Computed values

Task: estimate the DFT-HSE06 result for nickel-site cobalt (next to 1 Pt and 7 Si) in PtNi<sub>3</sub>Si<sub>5</sub> [P3m1] (1 in 12).
Answer: density of states within about 0.4 eV of the Fermi level 0.229 states/eV per atom

Q: What does MS-PBEl give for titanium-site sodium in L12 TiPd<sub>3</sub> [Pm-3m] (25% Na) (remark: doubtful: the average over energy may be far from the value at the Fermi level itself, and can even change the other way)?
A: The density of states within about 0.4 eV of the Fermi level is 0.649 states/eV per atom.

Task: estimate the DFT-r2SCAN result for cobalt-site copper in Ru<sub>5</sub>Co [P-3m1] (25% Cu).
Answer: density of states within about 0.4 eV of the Fermi level 0.829 states/eV per atom, spin polarisation near the Fermi level -3.66 % and largest spin moment on one atom 1.845 μB

Task: estimate the DFT-HSE06 result for a neutral nickel vacancy (site 2 of 3) in Ca<sub>2</sub>Ni<sub>3</sub>P<sub>4</sub> [P-4m2] (36-atom cell).
Answer: density of states within about 0.4 eV of the Fermi level 0.351 states/eV per atom

Task: estimate the DFT-PBEsol result for YRh<sub>6</sub>Si<sub>4</sub> [P-6m2].
Answer: density of states within about 0.4 eV of the Fermi level 0.371 states/eV per atom

Task: estimate the DFT-PBEsol result for Ni<sub>2</sub>VS<sub>4</sub> [Imma].
Answer: density of states within about 0.4 eV of the Fermi level 0.585 states/eV per atom, spin polarisation near the Fermi level 9.30 % and largest spin moment on one atom 0.782 μB

Task: estimate the DFT-PBEsol result for ruthenium-site copper (site 4 of 10) in MoRu<sub>5</sub>Co [P3m1] (10% Cu).
Answer: density of states within about 0.4 eV of the Fermi level 1.000 states/eV per atom, spin polarisation near the Fermi level -0.53 % and largest spin moment on one atom 0.999 μB

Task: estimate the DFT-r2SCAN result for gallium-site tin in Sc<sub>4</sub>Pd<sub>2</sub>AuGa [R-3m] (1 in 4).
Answer: density of states within about 0.4 eV of the Fermi level 0.663 states/eV per atom

Q: What does DFT-HSE06 give for neutral antisite zinc on the magnesium sublattice (12-fold site) in Mg<sub>2</sub>ScZn [P4mm] (32-atom cell)?
A: The density of states within about 0.4 eV of the Fermi level is 0.480 states/eV per atom.

Q: What does DFT-HSE06 give for a neutral germanium vacancy in MgLa<sub>2</sub>Ge<sub>2</sub> [P4/mbm] (30-atom cell)?
A: The density of states within about 0.4 eV of the Fermi level is 0.339 states/eV per atom.

Q: What does AM05 give for a neutral Fe-on-Pt antisite in Mn2FePt2Ni7 [Cmmm] (24-atom cell)?
A: The density of states within about 0.4 eV of the Fermi level is 0.987 states/eV per atom, the spin polarisation near the Fermi level is -10.77 %, the net spin moment of the cell is 31.05 μB and the largest spin moment on one atom is 3.440 μB.

Q: What does r2SCAN+D3(BJ) give for YPd<sub>5</sub>Sn [P4/mmm]?
A: The density of states within about 0.4 eV of the Fermi level is 0.195 states/eV per atom.

Task: estimate the BEEF-vdW result for MgPd<sub>2</sub>Ga [P4/mmm] (remark: doubtful).
Answer: density of states within about 0.4 eV of the Fermi level 0.358 states/eV per atom

Task: estimate the r2SCAN+rVV10 result for Fe substituting for Rh in Rh2AgSn4 [R-3m] (1 in 8).
Answer: density of states within about 0.4 eV of the Fermi level 0.404 states/eV per atom, spin polarisation near the Fermi level -4.00 % and largest spin moment on one atom 2.477 μB

Q: What does DFT-PBEsol give for NdBi2O4I [P4/mmm]?
A: The density of states within about 0.4 eV of the Fermi level is 0.610 states/eV per atom, the spin polarisation near the Fermi level is 97.60 % and the largest spin moment on one atom is 2.889 μB.

Task: estimate the DFT-PBEsol result for FeRuCo<sub>8</sub>Cu<sub>6</sub> [Fmmm].
Answer: density of states within about 0.4 eV of the Fermi level 1.101 states/eV per atom, spin polarisation near the Fermi level -51.51 %, largest spin moment on one atom 2.702 μB and energy of mixing from RuCo4Cu3 and FeCo4Cu3 in the Pmmm structure -0.348 meV/atom